Calculated properties

Q: What does HSE12 give for a (100)-oriented surface of AgPb2ClBr4 in C2/m, monoclinic (thickness t = 11.9 Å)?
A: The computed minimum direct band gap is 3.453 eV.

Task: estimate the HISS result for a (11-20)-oriented surface of ScCuSe2 in P3m1, trigonal (thickness t = 15.5 Å).
Answer: computed minimum direct band gap 2.355 eV

Task: estimate the r²SCAN result for In substituting for Pt in L12 Fe3Pt in Pm-3m (1 in 8).
Answer: density of states N(E) averaged over approximately E_F ± 0.4 eV 0.852 states/eV per atom, near-E_F spin polarization -72.87 % and largest atomic spin magnetic moment 3.066 μ_B

Q: What does GGA-PBEsol give for the neutral platinum vacancy (V(Pt)) (site 1 of 5) in Pt5Ag7 in Pm, monoclinic (36-site supercell)?
A: The density of states N(E) averaged over approximately E_F ± 0.4 eV is 0.501 states/eV per atom.

Task: estimate the vdW-DF2 result for a (11-20)-oriented surface of Co3NiCu2 in P-6m2, hexagonal (thickness t = 7.4 Å).
Answer: vacuum work function 4.30 eV

Q: What does r²SCAN give for the neutral molybdenum vacancy (V(Mo)) in MoPd2 in I4/mmm, tetragonal (27-site supercell)?
A: The density of states N(E) averaged over approximately E_F ± 0.4 eV is 0.770 states/eV per atom.

Task: estimate the SevenNet-l3i5 (machine-learned potential) result for ordered La2Rh2In0.5Ga0.5 in C2/m, monoclinic.
Answer: Debye temperature derived from elastic moduli 159.0 K

Q: What does MS1 give for an atomically thin sheet of ordered InTe0.25Se0.375S0.375 in Cm, monoclinic (layer number N = 1)?
A: The computed energy gap is 1.52 eV.

Q: What does BLYP give for Ti2Nb2NiCu3 in Pmm2, orthorhombic (remark: doubtful: it includes the strain energy of another functional's geometry)?
A: The ΔE_mix vs. Pmm2 Ti4NiCu3 and Pmm2 Nb4NiCu3 is -8.060 meV/atom.

Q: What does HSE give for carbon incorporated on the oxygen sublattice (C(O)) (next to 4 La) in lanthanum zirconate in Fd-3m, cubic (substitution level 1/28)?
A: The net spin magnetic moment per cell is 2 μ_B and the largest atomic spin magnetic moment is 1.304 μ_B.

Task: estimate the GGA-PBEsol result for a (110)-oriented surface of NbW2Si6 in I4/mmm, tetragonal (thickness t = 6.8 Å).
Answer: density of states N(E) averaged over approximately E_F ± 0.2 eV 0.685 states/eV per atom

Q: What does r²SCAN give for a neutral platinum-on-nickel antisite defect (Pt(Ni)) in PtNiF2 in R-3m, rhombohedral (36-site supercell)?
A: The average nearest-neighbor outward relaxation at the defect site is 0.213 Å and the maximum host-atom displacement is 0.215 Å.